Calculations on H$_{2}$* → 2 H* on Ru(10-15) with 1.8 nm⁻² of preadsorbed 2,3-dimethylbutadiene (1.69 nm² cell, dmbd: 2,3-dimethylbutadiene) with harmonic transition-state theory on rev-vdW-DF2 (remark: this method missed its lab check on clean surfaces' barriers; an adsorbed state may be short-lived; it may split as it lands; no saddle was found on the path) yield a decadic logarithm of the forward rate coefficient in s⁻¹ at 200 °C of 13.0, a decadic logarithm of the forward rate coefficient in s⁻¹ at 300 °C of 13.1 and a decadic logarithm of the forward rate coefficient in s⁻¹ at 400 °C of 13.1.